DFT results

compound & symmetry & system & functional & remark & defect formation energy [eV] \\
\hline
GaAl$_{11}$ & Amm2, No. 38 & neutral Al vacancy defect (site 7 of 8), 36-atom cell, Ga-rich & DFT-PBEsol & doubtful & 0.69 \\
VWS₂Se₂ & P3m1, no. 156 & neutral oxygen interstitial defect (Oᵢ), 24 atoms per supercell, pure elements as reference & DFT-PBE & doubtful: it includes the strain energy of another functional's geometry & 0.09 \\
CuAl$_{7}$ & P2/m, No. 10 & neutral Cu antisite on the Al site (site 5 of 5), 32-atom cell, Cu-rich & DFT-PBE & doubtful: it includes the strain energy of another functional's geometry & -0.34 \\
In$_{3}$P$_{2}$As & Cm, No. 8 & neutral As vacancy defect, 30-atom cell, from the pure elements & DFT-PBE & doubtful & 2.38 \\
NbFeSb & F-43m, No. 216 & neutral Fe vacancy defect, 24-atom cell, from the pure elements & PET-OMat-S (machine-learned potential) & - & 2.41 \\
Sn3S2Se4 & P3m1 & neutral Sn vacancy (site 3 of 3), 36-atom cell, from the pure elements & PET-OMat-S+D3(BJ) (machine-learned potential) & - & 3.10 \\
P4S3Se3 & Cm & neutral S vacancy (2-fold site), 30-atom cell, from the pure elements & PET-OMAD-S (machine-learned potential) & doubtful: it includes the strain energy of another functional's geometry & 1.35 \\
TaSSe & P3m1, No. 156 & neutral Se vacancy defect (site 4 of 4), 36-atom cell, from the pure elements & vdW-DF & doubtful: it includes the strain energy of another functional's geometry & 2.10 \\
zinc-blende GaN & F-43m, No. 216 & neutral N interstitial, 32-atom cell, Ga-rich & PET-OMat-S (machine-learned potential) & - & 5.32 \\
AlBAs$_{2}$ & R3m, No. 160 & neutral As vacancy defect (next to 1 Al and 3 B), 28-atom cell, from the pure elements & PET-OMat-S (machine-learned potential) & - & 3.70 \\
HfZr2N3 & P-3m1 & neutral N interstitial, 24-atom cell, from the pure elements & DFT-PBEsol & - & 2.94 \\
α-WO$_{3}$ & P4/nmm, No. 129 & neutral O vacancy defect (next to 1 W), 32-atom cell, O-rich & DFT-PBE & - & 3.80 \\
fcc Au & - & neutral B interstitial, 27-atom cell, from the pure elements & WC & doubtful: it includes the strain energy of another functional's geometry & 1.16 \\
BP & P-6m2, No. 187 & neutral P vacancy defect (site 1 of 2), 36-atom cell, P-rich & SevenNet-l3i5 (machine-learned potential) & doubtful: it includes the strain energy of another functional's geometry & 6.15 \\
fluorite-type Al$_{2}$Cu & Fm-3m, No. 225 & neutral Cu vacancy defect, 24-atom cell, Al-rich & DFT-r2SCAN & - & 1.26 \\
β-Si$_{3}$N$_{4}$ & P6$_{3}$/m, No. 176 & neutral N vacancy defect (site 1 of 2), 42-atom cell, Si-rich & SevenNet-l3i5 (machine-learned potential) & - & 2.95 \\
Sn3SiC4 & P-43m & neutral O interstitial, 32-atom cell, from the pure elements & PBE+D3 & doubtful: it includes the strain energy of another functional's geometry & -0.88 \\
Mg2GeSiN4 & Pc & neutral Ge-on-Si antisite, 32-atom cell, from the pure elements & MACE-MPA-0+D3(BJ) (machine-learned potential) & - & 2.58 \\
Ru$_{4}$CoNiAl$_{6}$ & Cmmm, No. 65 & neutral Co antisite on the Al site (14-fold site), 36-atom cell, from the pure elements & MACE-MPA-0 (machine-learned potential) & - & 2.21 \\
MgV$_{2}$O$_{6}$ & C2/m, No. 12 & neutral Mg antisite on the vanadium site, 27-atom cell, from the pure elements & TPSS & doubtful: it includes the strain energy of another functional's geometry & 4.52 \\
Co$_{2}$NiSi$_{6}$ & P-3m1, No. 164 & neutral Ni antisite on the Si site (next to 1 Co and 3 Ni), 36-atom cell, from the pure elements & PW91 & doubtful: it includes the strain energy of another functional's geometry & 0.77 \\
InAl$_{3}$O$_{6}$ & R3, No. 146 & neutral In interstitial, 40-atom cell, from the pure elements & MACE-MPA-0 (machine-learned potential) & - & 9.57 \\
In$_{2}$Ga$_{2}$PAs$_{3}$ & R3m, No. 160 & neutral H interstitial, 32-atom cell, from the pure elements & PBEsol+D3(BJ) & doubtful: it includes the strain energy of another functional's geometry & 1.37 \\
NiPO₃ & C2/m, no. 12 & neutral hydrogen interstitial defect (Hᵢ), 30 atoms per supercell, pure elements as reference & rev-vdW-DF2 & not the ground state & -0.96 \\
ZnIn$_{2}$S$_{4}$ & - & neutral In antisite on the Zn site in a sheet, 28-atom cell, from the pure elements & PW91 & - & -0.60 \\
In2GaAlSb4 & P-4m2 & neutral Ga-on-Sb antisite (next to 2 Ga and 2 In), 32-atom cell, from the pure elements & DFT-r2SCAN & doubtful: it includes the strain energy of another functional's geometry & 1.24 \\
Ga4TeSeS2 & R3m & neutral S-on-Se antisite, 32-atom cell, from the pure elements & PBE+D3(BJ) & - & -0.29 \\
Hf3ZrO8 & P2/m & neutral Hf vacancy (site 2 of 2), 24-atom cell, from the pure elements & PET-OMat-S (machine-learned potential) & - & 17.02 \\
YTaO$_{4}$ & I-4m2, No. 119 & neutral O vacancy defect (next to 1 Ta and 2 Y), 30-atom cell, from the pure elements & DFT-r2SCAN & - & 6.80 \\
Li$_{4}$Rh$_{2}$ZnPb & R3m, No. 160 & neutral Li vacancy defect (site 4 of 4), 32-atom cell, from the pure elements & DFT (LDA) & doubtful: it includes the strain energy of another functional's geometry & 1.43 \\
SrHfO3 & Pnma & neutral Sr vacancy, 40-atom cell, from the pure elements & DFT-r2SCAN & - & 9.75 \\
Ge$_{15}$Si & Pm, No. 6 & neutral Ge vacancy defect (site 2 of 15), 32-atom cell, Ge-rich & DFT-PBE & - & 2.14 \\